Computed values

1. hydroxylated α-Al2O3(0001) with 15.3 bridging OH/nm², reaction O-H* + WCl5 → O-WCl4* + HCl (first ligand exchange), 1.37 nm² cell: r2SCAN+rVV10 product-state bond length of the newly formed W–O bond 1.72 Å